Calculated properties

Task: estimate the DFT (PBEsol) result for As substituting for O in Hf2N2O (space group I4/mmm) (1 in 5).
Answer: calculated largest energy gap near the Fermi level 1.006 eV and calculated energy separation between the highest filled and lowest empty states 0.000 eV